* orthorhombic intermetallic YNi₃Zn₂ (space group Cmmm, #65), neutral Y self-interstitial, 36-atom cell: GGA-PBEsol density of states within about 0.4 eV of the Fermi level 0.652 states/eV per atom
* HfZrS2Te2, sheet: r2SCAN+rVV10 electron affinity 4.98 eV
* monoclinic calcium gallium oxide (CaGa₄O₇) (space group C2/c, #15), Ru at the Ga position (site 2 of 2), 1 in 16: DFT-LDA theoretical gap between filled and empty levels 0.363 eV
* triclinic Zn₆SiGe₂O₁₂ (space group P1, #1): r2SCAN meta-GGA volume 13.0 Å³/atom
* beta-PtAl (110) surface, 8.6 Å film: GGA-PBEsol density of states within about 0.2 eV of the Fermi level 0.396 states/eV per atom
* rubidium manganese copper telluride (Rb₂MnCu₂Te₄), (110)-oriented film, about 8 Å thick (on the ordered crystal's own axes): GGA-PBEsol lattice constant a 7.020 Å, lattice constant b 10.26 Å, mean distance to the nearest neighbour 2.741 Å, height between the outermost atoms 8.318 Å
* In2HfO5, (001) film, about 11 Å thick (on the ordered crystal's own axes), with Ga for the outermost In: r2SCAN meta-GGA electron affinity 4.37 eV
* orthorhombic lithium zirconate (Li₂ZrO₃) (space group Cmmm, #65), (100) face, 6.3 Å film: mTASK ionization energy 4.05 eV
* tetragonal yttrium rhodium phosphide (YRh₃P) (space group I4mm, #107), Co at the Rh position (12-fold site), 1 in 15: HSE06 hybrid DFT density of states within about 0.4 eV of the Fermi level 0.408 states/eV per atom
* tetragonal intermetallic Mg₂LaPt₂ (100) surface (space group I4/mmm, #139), 8.1 Å film: SevenNet-l3i5 (machine-learned potential) surface energy 0.78 J/m2
* monoclinic intermetallic PdAu₃Al (space group C2/m, #12), neutral Pd on the Au site (next to 4 Al, 8 Au and 1 Pd), 30-atom cell, from the pure elements: GGA-PBEsol defect formation energy -0.68 eV
* hexagonal hafnium molybdenum arsenide (HfMoAs) (space group P-62m, #189), (10-10) face, 6.1 Å film: r2SCAN+SOC work function 4.07 eV